First-principles data

* aluminum hydride (space group R-3c): optB88-vdW//rev-vdW-DF2 (remark: not checked against measurements) harmonic-phonon reaction free energy for formation from solid Al and H2 gas (200 °C, 1 bar) 0.147 eV atom⁻¹, harmonic-phonon reaction free energy for formation from solid Al and H2 gas (300 °C, 1 bar) 0.200 eV atom⁻¹, harmonic-phonon reaction free energy for formation from solid Al and H2 gas (400 °C, 1 bar) 0.253 eV atom⁻¹
* Al3Zr2 (space group Fdd2): r2SCAN+rVV10//rev-vdW-DF2 (remark: not checked against measurements) ΔfG at T = 200 °C within the harmonic approximation -0.553 eV atom⁻¹, ΔfG at T = 300 °C within the harmonic approximation -0.547 eV atom⁻¹, ΔfG at T = 400 °C within the harmonic approximation -0.540 eV atom⁻¹
* ditungsten boride (space group I4/mcm): rev-vdW-DF2 (remark: not checked against measurements) ΔfG at T = 200 °C within the harmonic approximation -0.280 eV atom⁻¹, ΔfG at T = 300 °C within the harmonic approximation -0.283 eV atom⁻¹, ΔfG at T = 400 °C within the harmonic approximation -0.286 eV atom⁻¹
* Rh3P2 (space group P-4m2): r2SCAN+rVV10//rev-vdW-DF2 (remark: not checked against measurements; has imaginary modes) ΔGf(200 °C) in the harmonic approximation, relative to solid Rh and black P -0.766 eV atom⁻¹, ΔGf(300 °C) in the harmonic approximation, relative to solid Rh and black P -0.768 eV atom⁻¹, ΔGf(400 °C) in the harmonic approximation, relative to solid Rh and black P -0.770 eV atom⁻¹
* delta-niobium dihydride: RPBE//rev-vdW-DF2 (remark: not checked against measurements) harmonic-phonon reaction free energy for formation from solid Nb and H2 gas (200 °C, 1 bar) 0.100 eV atom⁻¹, harmonic-phonon reaction free energy for formation from solid Nb and H2 gas (300 °C, 1 bar) 0.149 eV atom⁻¹, harmonic-phonon reaction free energy for formation from solid Nb and H2 gas (400 °C, 1 bar) 0.199 eV atom⁻¹
* CrB-type vanadium monoboride: RPBE//rev-vdW-DF2 (remark: not checked against measurements) ΔfG at T = 200 °C within the harmonic approximation -0.815 eV atom⁻¹, ΔfG at T = 300 °C within the harmonic approximation -0.808 eV atom⁻¹, ΔfG at T = 400 °C within the harmonic approximation -0.801 eV atom⁻¹
* zirconium tetraiodide (space group C2/c): rev-vdW-DF2 (remark: not checked against measurements; has imaginary modes) harmonic-phonon reaction free energy for formation from solid Zr and I2 gas (200 °C, 1 bar) -0.933 eV atom⁻¹, harmonic-phonon reaction free energy for formation from solid Zr and I2 gas (300 °C, 1 bar) -0.872 eV atom⁻¹, harmonic-phonon reaction free energy for formation from solid Zr and I2 gas (400 °C, 1 bar) -0.813 eV atom⁻¹
* zirconium triiodide (space group P63/mcm): rev-vdW-DF2 (remark: not checked against measurements; has imaginary modes) harmonic-phonon reaction free energy for formation from solid Zr and I2 gas (200 °C, 1 bar) -0.966 eV atom⁻¹, harmonic-phonon reaction free energy for formation from solid Zr and I2 gas (300 °C, 1 bar) -0.908 eV atom⁻¹, harmonic-phonon reaction free energy for formation from solid Zr and I2 gas (400 °C, 1 bar) -0.850 eV atom⁻¹
* Ir4Si5 (space group P21/m): rev-vdW-DF2 (remark: not checked against measurements) ΔfG at T = 200 °C within the harmonic approximation -0.625 eV atom⁻¹, ΔfG at T = 300 °C within the harmonic approximation -0.625 eV atom⁻¹, ΔfG at T = 400 °C within the harmonic approximation -0.624 eV atom⁻¹
* A15 trivanadium silicide: RPBE//rev-vdW-DF2 (remark: not checked against measurements) ΔfG at T = 200 °C within the harmonic approximation -0.442 eV atom⁻¹, ΔfG at T = 300 °C within the harmonic approximation -0.440 eV atom⁻¹, ΔfG at T = 400 °C within the harmonic approximation -0.438 eV atom⁻¹
* beta-Mo8O23: r2SCAN+rVV10//rev-vdW-DF2 (remark: not checked against measurements; its phonons are doubtful) harmonic-phonon reaction free energy for formation from solid Mo and O2 gas (200 °C, 1 bar) -1.779 eV atom⁻¹, harmonic-phonon reaction free energy for formation from solid Mo and O2 gas (300 °C, 1 bar) -1.714 eV atom⁻¹, harmonic-phonon reaction free energy for formation from solid Mo and O2 gas (400 °C, 1 bar) -1.650 eV atom⁻¹
* V3B4 (space group Immm): rev-vdW-DF2 (remark: not checked against measurements) ΔfG at T = 200 °C within the harmonic approximation -0.803 eV atom⁻¹, ΔfG at T = 300 °C within the harmonic approximation -0.798 eV atom⁻¹, ΔfG at T = 400 °C within the harmonic approximation -0.792 eV atom⁻¹
* zinc tetraphosphide (space group P41212): rev-vdW-DF2 (remark: not checked against measurements) ΔGf(200 °C) in the harmonic approximation, relative to solid Zn and black P -0.117 eV atom⁻¹, ΔGf(300 °C) in the harmonic approximation, relative to solid Zn and black P -0.117 eV atom⁻¹, ΔGf(400 °C) in the harmonic approximation, relative to solid Zn and black P -0.118 eV atom⁻¹
* ε-Cu15Si4: rev-vdW-DF2 (remark: not checked against measurements) ΔfG at T = 200 °C within the harmonic approximation -0.071 eV atom⁻¹, ΔfG at T = 300 °C within the harmonic approximation -0.075 eV atom⁻¹, ΔfG at T = 400 °C within the harmonic approximation -0.079 eV atom⁻¹
* Ti5O9 (space group P-1): RPBE//rev-vdW-DF2 (remark: not checked against measurements; its phonons are doubtful; open d shells are described poorly without a U) harmonic-phonon reaction free energy for formation from solid Ti and O2 gas (200 °C, 1 bar) -2.496 eV atom⁻¹, harmonic-phonon reaction free energy for formation from solid Ti and O2 gas (300 °C, 1 bar) -2.437 eV atom⁻¹, harmonic-phonon reaction free energy for formation from solid Ti and O2 gas (400 °C, 1 bar) -2.378 eV atom⁻¹
* AlB2-type zirconium diboride: optB88-vdW//rev-vdW-DF2 (remark: not checked against measurements) ΔfG at T = 200 °C within the harmonic approximation -0.992 eV atom⁻¹, ΔfG at T = 300 °C within the harmonic approximation -0.988 eV atom⁻¹, ΔfG at T = 400 °C within the harmonic approximation -0.983 eV atom⁻¹
* TaBr5 (space group Pnma): RPBE//rev-vdW-DF2 (remark: not checked against measurements) harmonic-phonon reaction free energy for formation from solid Ta and Br2 gas (200 °C, 1 bar) -0.590 eV atom⁻¹, harmonic-phonon reaction free energy for formation from solid Ta and Br2 gas (300 °C, 1 bar) -0.527 eV atom⁻¹, harmonic-phonon reaction free energy for formation from solid Ta and Br2 gas (400 °C, 1 bar) -0.466 eV atom⁻¹
* rock-salt vanadium nitride (space group Fm-3m): RPBE//rev-vdW-DF2 (remark: not checked against measurements; has imaginary modes) harmonic-phonon reaction free energy for formation from solid V and N2 gas (200 °C, 1 bar) -0.614 eV atom⁻¹, harmonic-phonon reaction free energy for formation from solid V and N2 gas (300 °C, 1 bar) -0.578 eV atom⁻¹, harmonic-phonon reaction free energy for formation from solid V and N2 gas (400 °C, 1 bar) -0.543 eV atom⁻¹
* Hf3Si2 (space group P4/mbm): optB88-vdW//rev-vdW-DF2 (remark: not checked against measurements) ΔfG at T = 200 °C within the harmonic approximation -0.709 eV atom⁻¹, ΔfG at T = 300 °C within the harmonic approximation -0.705 eV atom⁻¹, ΔfG at T = 400 °C within the harmonic approximation -0.702 eV atom⁻¹
* TiF2 (space group Fm-3m): rev-vdW-DF2 (remark: not checked against measurements; open d shells are described poorly without a U) harmonic-phonon reaction free energy for formation from solid Ti and F2 gas (200 °C, 1 bar) -2.558 eV atom⁻¹, harmonic-phonon reaction free energy for formation from solid Ti and F2 gas (300 °C, 1 bar) -2.502 eV atom⁻¹, harmonic-phonon reaction free energy for formation from solid Ti and F2 gas (400 °C, 1 bar) -2.446 eV atom⁻¹
* V3P (space group P42/n): optB88-vdW//rev-vdW-DF2 (remark: not checked against measurements) ΔGf(200 °C) in the harmonic approximation, relative to solid V and black P -0.596 eV atom⁻¹, ΔGf(300 °C) in the harmonic approximation, relative to solid V and black P -0.588 eV atom⁻¹, ΔGf(400 °C) in the harmonic approximation, relative to solid V and black P -0.580 eV atom⁻¹
* L12 Zn3Ti (space group Pm-3m): RPBE//rev-vdW-DF2 (remark: not checked against measurements) ΔfG at T = 200 °C within the harmonic approximation -0.153 eV atom⁻¹, ΔfG at T = 300 °C within the harmonic approximation -0.147 eV atom⁻¹, ΔfG at T = 400 °C within the harmonic approximation -0.141 eV atom⁻¹
* RuZn3 (space group I4/mmm): RPBE//rev-vdW-DF2 (remark: not checked against measurements) ΔfG at T = 200 °C within the harmonic approximation -0.095 eV atom⁻¹, ΔfG at T = 300 °C within the harmonic approximation -0.091 eV atom⁻¹, ΔfG at T = 400 °C within the harmonic approximation -0.086 eV atom⁻¹
* L12 ZnPt3 (space group Pm-3m): optB88-vdW//rev-vdW-DF2 (remark: not checked against measurements) ΔfG at T = 200 °C within the harmonic approximation -0.314 eV atom⁻¹, ΔfG at T = 300 °C within the harmonic approximation -0.313 eV atom⁻¹, ΔfG at T = 400 °C within the harmonic approximation -0.312 eV atom⁻¹
* tungsten tetrachloride (space group C2/m): rev-vdW-DF2 (remark: not checked against measurements; has imaginary modes) harmonic-phonon reaction free energy for formation from solid W and Cl2 gas (200 °C, 1 bar) -0.689 eV atom⁻¹, harmonic-phonon reaction free energy for formation from solid W and Cl2 gas (300 °C, 1 bar) -0.625 eV atom⁻¹, harmonic-phonon reaction free energy for formation from solid W and Cl2 gas (400 °C, 1 bar) -0.562 eV atom⁻¹
* IrI3 (space group Fddd): rev-vdW-DF2 (remark: not checked against measurements) harmonic-phonon reaction free energy for formation from solid Ir and I2 gas (200 °C, 1 bar) -0.097 eV atom⁻¹, harmonic-phonon reaction free energy for formation from solid Ir and I2 gas (300 °C, 1 bar) -0.035 eV atom⁻¹, harmonic-phonon reaction free energy for formation from solid Ir and I2 gas (400 °C, 1 bar) 0.026 eV atom⁻¹
* Ir2Si (space group Pnma): r2SCAN+rVV10//rev-vdW-DF2 (remark: not checked against measurements) ΔfG at T = 200 °C within the harmonic approximation -0.496 eV atom⁻¹, ΔfG at T = 300 °C within the harmonic approximation -0.497 eV atom⁻¹, ΔfG at T = 400 °C within the harmonic approximation -0.498 eV atom⁻¹
* copper(I) iodide (space group P63mc): r2SCAN+rVV10//rev-vdW-DF2 (remark: not checked against measurements) harmonic-phonon reaction free energy for formation from solid Cu and I2 gas (200 °C, 1 bar) -0.223 eV atom⁻¹, harmonic-phonon reaction free energy for formation from solid Cu and I2 gas (300 °C, 1 bar) -0.192 eV atom⁻¹, harmonic-phonon reaction free energy for formation from solid Cu and I2 gas (400 °C, 1 bar) -0.162 eV atom⁻¹
* Nb3P (space group P42/n): RPBE//rev-vdW-DF2 (remark: not checked against measurements) ΔGf(200 °C) in the harmonic approximation, relative to solid Nb and black P -0.635 eV atom⁻¹, ΔGf(300 °C) in the harmonic approximation, relative to solid Nb and black P -0.629 eV atom⁻¹, ΔGf(400 °C) in the harmonic approximation, relative to solid Nb and black P -0.624 eV atom⁻¹
* Ta3Br7 (space group Cmce): RPBE//rev-vdW-DF2 (remark: not checked against measurements) harmonic-phonon reaction free energy for formation from solid Ta and Br2 gas (200 °C, 1 bar) -0.537 eV atom⁻¹, harmonic-phonon reaction free energy for formation from solid Ta and Br2 gas (300 °C, 1 bar) -0.478 eV atom⁻¹, harmonic-phonon reaction free energy for formation from solid Ta and Br2 gas (400 °C, 1 bar) -0.420 eV atom⁻¹
* β-titanium trichloride (space group P63/mcm): optB88-vdW//rev-vdW-DF2 (remark: not checked against measurements; has imaginary modes; open d shells are described poorly without a U) harmonic-phonon reaction free energy for formation from solid Ti and Cl2 gas (200 °C, 1 bar) -1.582 eV atom⁻¹, harmonic-phonon reaction free energy for formation from solid Ti and Cl2 gas (300 °C, 1 bar) -1.525 eV atom⁻¹, harmonic-phonon reaction free energy for formation from solid Ti and Cl2 gas (400 °C, 1 bar) -1.469 eV atom⁻¹
* B2 ZnSc: RPBE//rev-vdW-DF2 (remark: not checked against measurements) ΔfG at T = 200 °C within the harmonic approximation -0.355 eV atom⁻¹, ΔfG at T = 300 °C within the harmonic approximation -0.352 eV atom⁻¹, ΔfG at T = 400 °C within the harmonic approximation -0.350 eV atom⁻¹